{"formula": "NbW intermetallic", "sg": "Pm3̄m, no. 221", "xc": "AM05", "density of states N(E) averaged over approximately EF ± 0.2 eV [states/eV per atom]": 0.592, "⟨vF⟩ [10⁵ m/s]": 8.165, "Drude plasma energy ħω_p averaged over directions [eV]": 8.372, "⟨ρλ⟩ (orientational average) [10⁻¹⁶ Ω m²]": 6.646, "E − E(Cmmm) [meV/atom]": 9.57}
{"formula": "lanthanum gold germanide (LaAu₃Ge)", "sg": "Cm, no. 8", "xc": "PET-OMat-S (machine-learned potential)", "mean atomic volume [Å^3/atom]": 21.9}
{"formula": "CoCuSn₂ intermetallic", "sg": "P3̄m1, no. 164", "xc": "TM", "density of states N(E) averaged over approximately EF ± 0.2 eV [states/eV per atom]": 0.609, "⟨vF⟩ [10⁵ m/s]": 5.676}
{"formula": "CdZn5SSe5", "sg": "Pm", "xc": "MACE-MPA-0+D3(BJ) (machine-learned potential)", "bulk modulus B [GPa]": 63}
{"formula": "Ti₂GeSi", "sg": "Pmma, no. 51", "xc": "DFT (PBEsol)", "lowest zone-center optical phonon frequency (negative if imaginary) [cm⁻¹]": 83.19, "λe-ph": 0.233, "electron MFP at 300 K [nm]": 7.945}
{"formula": "platinum boride (Pt₂B)", "sg": "Pnnm, no. 58", "xc": "HSE06 hybrid DFT", "E_f [eV per atom]": -0.37}
{"formula": "CaZr2Ir2", "sg": "I4/mmm", "case": "-3% biaxial strain in the (001) plane", "xc": "PET-OMAD-S (machine-learned potential)", "energy difference ΔE with respect to the unstrained lattice [meV/atom]": 21.46, "average of the two in-plane principal stresses (tension taken as positive) [GPa]": -5.102}
{"formula": "WRu₄Al₃ intermetallic", "sg": "P4/mmm, no. 123", "xc": "r2SCAN meta-GGA", "room-temperature resistivity [μΩ·cm]": 9.1}
{"formula": "Sr2ZnO2Br2", "sg": "C2/m", "xc": "DFT-LDA", "mean atomic volume [Å^3/atom]": 20.4}
{"formula": "calcium palladium aluminum silicide (CaPdAlSi₂)", "sg": "I4̄m2, no. 119", "xc": "DFT-LDA", "calculated energy gap [eV]": 0.00}
{"formula": "tantalum molybdenum carbide (Ta₄MoC₄)", "sg": "I4/m, no. 87", "xc": "DFT (PBEsol)", "mean atomic volume [Å^3/atom]": 11.7}
{"formula": "Ge₅Si", "sg": "I4̄m2, no. 119", "case": "-0.8% biaxial strain in the (001) plane", "xc": "SOGGA", "calculated direct gap Eg,dir [eV]": 0.426}
{"formula": "Hg₂ZnSeTe₂", "sg": "Imm2, no. 44", "case": "at 3 GPa", "xc": "OFR2", "mean atomic volume [Å^3/atom]": 28.7}
{"formula": "lithium sodium aluminum sulfide (LiNaAl₂S₄)", "sg": "I4̄, no. 82", "xc": "r2SCAN meta-GGA", "mean atomic volume [Å^3/atom]": 21.4}
{"formula": "Nb₂MoPt intermetallic", "sg": "Fm3̄m, no. 225", "xc": "LAK", "mean atomic volume [Å^3/atom]": 17.5}
{"formula": "lead mercury tin selenide (Pb₂HgSnSe₄)", "sg": "P2/m, no. 10", "xc": "PET-OMAD-S (machine-learned potential)", "mean atomic volume [Å^3/atom]": 26.4}